Simulation summary

[r2SCAN + SOC] Na2MgB4N4H20 [I41/a], electrons: Seebeck coefficient (1e+18 cm⁻³ doping, 300 K) = -523 μV/K, Seebeck coefficient (1e+19 cm⁻³ doping, 300 K) = -327 μV/K, Seebeck coefficient (1e+20 cm⁻³ doping, 300 K) = -147 μV/K, Seebeck coefficient (1e+21 cm⁻³ doping, 300 K) = -35 μV/K
[r2SCAN+U] BaFe(AsO4)2 [C2/m]: formation energy = -1.80 eV per atom
[r2SCAN + SOC] Al2Se5 [No. 12]: Seebeck coefficient at zero doping and T = 900 K = -421 μV/K
[DFT-r2SCAN] NdTl [Pm-3m]: average Nd vibrational frequency ω_av = 86 cm^-1, average Tl vibrational frequency ω_av = 60 cm^-1
[DFT-r2SCAN] Na6PbO5 [I4mm]: powder d_eff = 2.73 pm/V, max. d_SHG (all polarizations parallel) = 4.37 pm/V, nonlinear optical Miller delta δ_M = 0.221 pm/V
[r2SCAN and r2SCAN+rVV10] GeIn2Te4 [No. 82] (remark: signs depend on the cell's orientation): Pockels coefficient r51 = -24.2 pm/V, Pockels coefficient r41 = 12.9 pm/V, Pockels coefficient r13 = -9.02 pm/V, Pockels coefficient r63 = -1.82 pm/V
[r2SCAN + SOC] CdSb-type zinc monoarsenide, valence-band holes (remark: The undoped crystal's own electrons and holes change the coefficient by 10 μV/K or more up to 10¹⁸ per cm³ at 600 K and up to 10¹⁹ at 900 K, and the second set's often at heavier doping and lower temperature too. Those values hang on the gap, and on giving electrons and holes the same relaxation time. r2SCAN usually makes a gap too narrow. HSE06 gives these bands a gap of 0.90 eV): Seebeck coefficient (1e+18 cm⁻³ doping, 600 K) = 482 μV/K, Seebeck coefficient (1e+19 cm⁻³ doping, 600 K) = 312 μV/K, Seebeck coefficient (1e+20 cm⁻³ doping, 600 K) = 138 μV/K, Seebeck coefficient (1e+21 cm⁻³ doping, 600 K) = 44 μV/K
[DFT-r2SCAN] Ca2GaGeN [No. 11]: phonon contribution to the Helmholtz free energy (T = 50 K) = 40 meV atom⁻¹, phonon contribution to the Helmholtz free energy (T = 100 K) = 37 meV atom⁻¹, phonon contribution to the Helmholtz free energy (T = 200 K) = 22 meV atom⁻¹, phonon contribution to the Helmholtz free energy (T = 298 K) = -4 meV atom⁻¹, phonon contribution to the Helmholtz free energy (T = 600 K) = -123 meV atom⁻¹, phonon contribution to the Helmholtz free energy (T = 1000 K) = -340 meV atom⁻¹
[r2SCAN+U] NiO7P2Sr [No. 14]: average Sr vibrational frequency ω_av = 131 cm^-1, average Ni vibrational frequency ω_av = 213 cm^-1, average P vibrational frequency ω_av = 644 cm^-1, average O vibrational frequency ω_av = 521 cm^-1
[DFT-r2SCAN] AgLaOTe [No. 129]: energy above the ground-state hull = 0.0 meV atom⁻¹, crystal binding energy relative to isolated atoms = 5.09 eV per atom, volumetric mass density = 7.24 g/cm^3, E_form (SOC) = -2.108 eV per atom
[r2SCAN and r2SCAN+rVV10] BeCd3Se4 [No. 215]: ε(0) = 9.6
[DFT-HSE06] BiVO3 [P21/c]: electronic part of the relative permittivity (ε_el) = 6.48, RI = 2.55, n_max − n_min = 0.058, reflectivity below the band gap = 0.190, clamped-ion polarisability = 9.27 Å³ per formula unit
[r2SCAN+rVV10] GdSe2Tl [No. 166]: average on-site harmonic force constant for thallium = 26 N/m, average on-site harmonic force constant for gadolinium = 115 N/m, average on-site harmonic force constant for selenium = 79 N/m
[HSE06 + SOC] Zn3N2 [Ia-3], electrons: Seebeck coefficient (1e+18 cm⁻³ doping, 900 K) = -346 μV/K, Seebeck coefficient (1e+19 cm⁻³ doping, 900 K) = -171 μV/K
[DFT-r2SCAN] LiCaAlN2 [P21/c]: calculated bandgap = 3.27 eV
[r2SCAN+rVV10 and r2SCAN] Ba2AuP [Fm-3m]: α_e = 0.372, conduction-band polaron binding energy = 9.7 meV, electron polaron mass = 0.18 m₀, mean longitudinal optical phonon energy = 26 meV
[HSE06 + SOC] In2P4Sr3 [No. 58]: undoped conductivity σ divided by scattering time τ at 900 K = 0.0012 ×10¹⁸ per Ω m s
[DFT-r2SCAN] AlBMo MAB phase, XPS Mo 3d signal, reference: molybdenum, in space group 229: electron binding energy with the Fermi level taken as zero = 227.84 eV, core-level binding energy shift = -0.06 eV, initial-state component of the XPS chemical shift = -0.04 eV, screening contribution to the core-level shift = -0.02 eV
[DFT-r2SCAN] Na3CaMg3AlF14 [R-3m], at 300 K: lattice contribution to the thermal conductivity along a within one grain of size 100 nm = 1.9 W m-1 K-1, lattice thermal conductivity along the b axis within a single 100 nm grain = 1.9 W m-1 K-1, c-axis κ_ph within one 100 nm crystallite = 2.0 W m-1 K-1
[r2SCAN+U] CaMg30VO32 [P4/mmm], at 300 K: κ_L = 30 W m-1 K-1, isotopically pure κ_ph = 31 W m-1 K-1, lattice thermal conductivity at a grain size of 100 nm = 13 W m-1 K-1, thermal diffusivity α (lattice only) = 9.1 mm²/s, constant-volume heat capacity = 3.25 MJ/(m³ K), heat-capacity-weighted anharmonic linewidth (% of frequency) = 0.81
[DFT-r2SCAN] Al8CaCu4 [No. 139]: intrinsic resistivity at 300 K = 10.0 micro-ohm cm
[HSE06 + SOC] SrV2O6 (strontium metavanadate) [No. 15], electron carriers: Seebeck coefficient (1e+18 cm⁻³ doping, 600 K) = -797 μV/K, Seebeck coefficient (1e+19 cm⁻³ doping, 600 K) = -599 μV/K, Seebeck coefficient (1e+20 cm⁻³ doping, 600 K) = -402 μV/K, Seebeck coefficient (1e+21 cm⁻³ doping, 600 K) = -212 μV/K
[r2SCAN+rVV10] YBiS3 [P21/m], at 300 K: median free path ℓ of the phonons that carry heat = 50 nm, median group velocity v_g of the heat carriers = 1.9 km s⁻¹, κ-weighted median phonon relaxation time = 24 ps
[r2SCAN+U] BiMnO6Sb [No. 163]: average Bi vibrational frequency ω_av = 90 cm^-1, average Mn vibrational frequency ω_av = 345 cm^-1, average Sb vibrational frequency ω_av = 234 cm^-1, average O vibrational frequency ω_av = 445 cm^-1
[r2SCAN+U] AsNaNiO4 [No. 148]: formation energy = -1.64 eV per atom
[r2SCAN + SOC] NbPt2ScSn2 [No. 31] (remark: The undoped crystal's own electrons and holes change the coefficient by 10 μV/K or more up to 10¹⁸ per cm³ at 600 K and up to 10¹⁹ at 900 K, and the second set's often at heavier doping and lower temperature too. Those values, of which some even have their sign reversed, hang on the gap, and on giving electrons and holes the same relaxation time. HSE06 gives these bands a gap of 0.88 eV): intrinsic Seebeck coefficient along the a axis at room temperature = 274 μV/K, intrinsic Seebeck coefficient along the a axis at 600 K = 140 μV/K, intrinsic Seebeck coefficient along the a axis at 900 K = 90 μV/K, Seebeck coefficient along b at zero doping and T = 300 K = -749 μV/K, Seebeck coefficient along b at zero doping and T = 600 K = -370 μV/K, Seebeck coefficient along b at zero doping and T = 900 K = -179 μV/K
[r2SCAN+U] CoGaLa2O6 [No. 148], at 300 K: 100 × F_cubic/F_harmonic at classical thermal displacements = 15, 4ph percentage of the scattering rate of heat-carrying modes = 14, percentage contribution of tunneling to thermal conductivity = 14
[r2SCAN+U] orthorhombic perovskite CaO3V: upper limit of the phonon spectrum = 775 cm^-1, mean phonon frequency = 348 cm^-1, Debye temperature Θ_D based on the mean phonon frequency ⟨ω⟩ = 669 K, max. phononic bandgap width = 96 cm^-1, zero-point energy correction = 64.8 meV atom⁻¹, constant-volume specific heat capacity at 298 K = 0.699 kJ/(kg K); vs measured: Debye temperature 368 K
[DFT-r2SCAN] L21 Ru2SnTi, at 600 K: median free path ℓ of the phonons that carry heat = 15 nm, median group velocity v_g of the heat carriers = 2.5 km s⁻¹, κ-weighted median phonon relaxation time = 6.6 ps
[r2SCAN + SOC] Cu2HfP2 [No. 164] (remark: The undoped crystal's own electrons and holes change the coefficient by 10 μV/K or more up to 10²¹ per cm³ at 300 K, up to 10²¹ at 600 K and up to 10²¹ at 900 K, and the second set's often at heavier doping and lower temperature too. Those values, of which some even have their sign reversed, hang on the overlap, and on giving electrons and holes the same relaxation time. r2SCAN can close a real gap): equilibrium electron-hole pair density of the undoped crystal at room temperature = 6.2e+20 per cm³, equilibrium electron-hole pair density of the undoped crystal at 600 K = 6.5e+20 per cm³, equilibrium electron-hole pair density of the undoped crystal at 900 K = 7.1e+20 per cm³
[HSE06 + SOC] Mg3O4Zn [No. 166], electron carriers: Seebeck coefficient (1e+18 cm⁻³ doping, 600 K) = -453 μV/K, Seebeck coefficient (1e+19 cm⁻³ doping, 600 K) = -259 μV/K, Seebeck coefficient (1e+20 cm⁻³ doping, 600 K) = -97 μV/K
[r2SCAN and HSE06] Cd2Ru2O7 [Fd-3m]: ε(0) = 38.0